First-principles data

Compound, System, Functional, Remark, "Ru 3d5/2 BE (vs. EF, one-point calibration to experiment) [eV]", ΔEB(Ru 3d5/2) relative to the substrate line [eV]
(0001) face of ruthenium with 25% of its hcp hollows filled by oxygen in a 2×2 superstructure, "surface Ru atom (bonded to H and 9 Ru, and to 2 B of the adsorbate; 1.1 Å below the adsorbate-free surface's top heavy atom) beside reacted B2H6 (split into B2H5 (on Ru) and H (on Ru)), surface coverage 0.99 nm⁻²", PBEsol ΔSCF on r2SCAN+rVV10 geometries, "its lab check passed, but had no case like this; other products may be lower", 279.75, -0.25